Rh₂LiAuPb₈ (No. 89) was studied in DFT (r2SCAN) (remark: doubtful: it includes the strain energy of another functional's geometry), where its excess enthalpy over a mechanical mixture of I422 RhAuPb₄ and I422 RhLiPb₄ equals 2.709 meV per atom.